Calculated properties

F atom transfer from adsorbed SiF2I to the Si-terminated (112) surface of tetragonal MoSi2, leaving SiFI* by optB88-vdW//rev-vdW-DF2 (remark: the same calculation in rev-vdW-DF2 missed its lab check; only an estimate, as no saddle converged) => reaction barrier measured from the adsorbed reactant 0.40 eV
CH3N(C)CH(ads) → CH3NC(ads) + CH(ads) on Rh(111) by RPBE//rev-vdW-DF2 => reaction barrier measured from the adsorbed reactant 0.75 eV
loss of one H atom from adsorbed CNH to the surface, forming CN* and H*, on Al-terminated CuAl2(001) (θ phase) by r²SCAN+rVV10//rev-vdW-DF2 (remark: the same calculation in rev-vdW-DF2 missed its lab check; the surface itself rearranges) => reaction barrier measured from the adsorbed reactant 1.03 eV
reaction iPr-amd* → CH3CH(CH3)NCCH3* + CH3CH(CH3)N* on Si-terminated CoSi2(111), iPr-amd: N,N'-diisopropylacetamidinate by r²SCAN+rVV10//rev-vdW-DF2 (remark: the same calculation in rev-vdW-DF2 missed its lab check) => reaction barrier measured from the adsorbed reactant 0.95 eV
CHCHO(a) → C2H2(a) + O(a) on the Cu(111) facet by rev-vdW-DF2 (remark: this method missed its lab check) => reaction barrier measured from the adsorbed reactant 1.66 eV
elementary step CH3C(O)CC(CH3)O* → CH3CCC(CH3)O* + O* on the Ru/Si-terminated (110) surface of RuSi in the CsCl structure type by optB88-vdW//rev-vdW-DF2 (remark: the same calculation in rev-vdW-DF2 missed its lab check) => reaction barrier measured from the adsorbed reactant 1.18 eV
surface dissociation of HI* to H* + I* on Ru(0001) precovered by iodine (5.9 atoms nm⁻²), slab area 1.02 × 10⁻¹⁴ cm² per cell by optB88-vdW//rev-vdW-DF2 (remark: the same calculation in rev-vdW-DF2 missed its lab check on clean surfaces' barriers; the saddle is mainly another motion than the bond's breaking) => reaction barrier measured from the adsorbed reactant 0.21 eV, activation barrier for the back reaction starting from separately adsorbed products 1.30 eV
the reaction CHCHCH* → C2H2* + CH* on Ni/Si-terminated NiSi(111) by RPBE//rev-vdW-DF2 (remark: a much lower path may exist) => reaction barrier measured from the adsorbed reactant 1.78 eV
the reaction cyclo[C(CF3)CHC(CF3)OSiHO]* → cyclo[C(CF3)CHC(CF3)OSiO]* + H* on Ir(211) by optB88-vdW//rev-vdW-DF2 (remark: the same calculation in rev-vdW-DF2 missed its lab check; the saddle is mainly another motion than the bond's breaking) => reaction barrier measured from the adsorbed reactant 0.43 eV
splitting of chemisorbed OSiO into adsorbed SiO and an oxygen adatom on Al-terminated Al3Ta(110) by optB88-vdW//rev-vdW-DF2 (remark: the same calculation in rev-vdW-DF2 missed its lab check; the surface itself rearranges; only an estimate, as no saddle converged; the top lies below the separated reactants or products) => reaction barrier measured from the adsorbed reactant 0.39 eV
the reaction cyclo[CH(SiCl3)CHCHCHCH]* → cyclo[CH(SiCl2)CHCHCHCH]* + Cl* on Si-terminated C49-TiSi2(021) (axes a < c < b) by r²SCAN+rVV10//rev-vdW-DF2 (remark: the same calculation in rev-vdW-DF2 missed its lab check; DFT didn't follow the whole path) => reaction barrier measured from the adsorbed reactant 0.76 eV, saddle-point energy with respect to the gaseous reactant -0.61 eV
reaction cyclo[CH(Si)CHCHCHCH]* → (Cp)* + Si* on Si-terminated TaSi2(10-12) by optB88-vdW//rev-vdW-DF2 (remark: the same calculation in rev-vdW-DF2 missed its lab check) => reaction barrier measured from the adsorbed reactant 0.96 eV
splitting of chemisorbed Mo(CO) into a molybdenum adatom and adsorbed CO on Mo(110) by rev-vdW-DF2 (remark: this method missed its lab check; the top lies below the separated reactants or products) => reaction barrier measured from the adsorbed reactant 0.18 eV
surface step Ti(CH3NCH2)(ads) → Ti(ads) + CH3NCH2(ads) on Al3Ti(110) with Al termination by optB88-vdW//rev-vdW-DF2 (remark: the same calculation in rev-vdW-DF2 missed its lab check) => reaction barrier measured from the adsorbed reactant 1.36 eV
CHCHCH* dissociation into C2H2* and CH* on the Al/Co-terminated CoAl(110) surface by r²SCAN+rVV10//rev-vdW-DF2 (remark: the same calculation in rev-vdW-DF2 missed its lab check; the slab's lower magnetic state isn't used) => reaction barrier measured from the adsorbed reactant 0.29 eV
the reaction Al(CH3)3I* → Al(CH3)3* + I* on Al-terminated γ-TiAl(110) by RPBE//rev-vdW-DF2 (remark: only an estimate, as no saddle converged) => reaction barrier measured from the adsorbed reactant 0.22 eV